{"formula": "ordered KBr0.75Cl0.25", "sg": "#229", "xc": "DFT (r2SCAN)", "mean electronic dielectric constant ε_∞": 2.668, "n_∞ (orientational average)": 1.633, "birefringence n_∥ − n_⊥ relative to the optic axis": 0.000}
{"formula": "Al2 As2 In1 P1", "sg": "#119", "xc": "DFT-PBEsol", "remark": "doubtful", "mean electronic dielectric constant ε_∞": 10.46, "n_∞ (orientational average)": 3.235}